Computed values

Within HSE06@PBE, wurtzite Si₀.₅Ge₀.₅ in No. 186 (under biaxial strain of -0.8% in the (0001) plane) is found to have a computed smallest direct gap of 1.229 eV.